Calculated properties

crystal & space group & theory & net magnetic moment μ [Bohr magnetons per atom] \\
\hline
tetragonal V₂Pd & #129 & DFT (r2SCAN) & 0.00 \\
triclinic RbAg₂MnCl₈ & #2 & r2SCAN+U+rVV10 & 0.00 \\
RbBiNiCl6 & P312 & r2SCAN+U+rVV10 & 0.22 \\
orthorhombic ScHfCo₁₀ & #47 & DFT (r2SCAN) & 1.28 \\
orthorhombic BaAg₂GaO₄ & #23 & DFT (r2SCAN) & 0.00 \\
tetragonal Ni₄Si & #87 & DFT (r2SCAN) & 0.00 \\
monoclinic CoRh₆Pt₂ & #12 & DFT (r2SCAN) & 0.00 \\
orthorhombic FeNiRhPd & #47 & DFT (r2SCAN) & 1.35 \\
orthorhombic Sc₃Ag₂C & #65 & DFT (r2SCAN) & 0.18 \\
FePd6 & C2/m & DFT (r2SCAN) & 0.77 \\
orthorhombic ordered Zr₀.₅Ti₀.₅ & #62 & DFT (r2SCAN) & 0.00 \\
monoclinic Ce₂TaMoN₆ & #14 & DFT (r2SCAN) & 0.00 \\
monoclinic Zr₂Ti₃Ga₄ & #14 & DFT (r2SCAN) & 0.00 \\
orthorhombic FePt₄Zn₃ & #51 & DFT (r2SCAN) & 0.47 \\
monoclinic Pb₂Ni(PO₄)₂ & #14 & r2SCAN+U & 0.00 \\
TiRuO4 & Cmmm & DFT (r2SCAN) & 0.00 \\
thortveitite-type Cu₂As₂O₇ & - & r2SCAN+U & 0.00 \\
Rb2La2PaS6 & C2/m & r2SCAN+rVV10 & 0.09 \\
monoclinic Li₂CeNpSe₄ & #10 & DFT (r2SCAN) & 0.62 \\
CoNiAl2 & P4/mmm & DFT (r2SCAN) & 0.26 \\
triclinic VFeRu₃ & #2 & DFT (r2SCAN) & 0.00 \\
orthorhombic Hf₃Fe₄Ge₄ & #71 & DFT (r2SCAN) & 0.00 \\
monoclinic Cs₈Ir₃O₈ & #12 & r2SCAN+rVV10 & 0.05 \\
VFe2AlB4 & Pmmm & DFT (r2SCAN) & 0.00 \\
triclinic Fe₃(AsO₄)₂(O₂)₄ & #1 & r2SCAN+U & 0.19 \\
GdYb(PO4)2 & I-4m2 & DFT (r2SCAN) & 0.00 \\
orthorhombic Co₆NiRh & #38 & DFT (r2SCAN) & 1.65 \\
orthorhombic Sr₆Ga₂Bi & #71 & DFT (r2SCAN) & 0.10 \\
monoclinic LiEu₂Al(CN₂)₄ & #15 & DFT (r2SCAN) & 0.88 \\
cubic SrNi₄In & #216 & DFT (r2SCAN) & 0.14 \\
orthorhombic CoIrSi & #62 & DFT (r2SCAN) & 0.46 \\
Zr2Mn4Ga3C3 & C2/c & DFT (r2SCAN) & 0.00 \\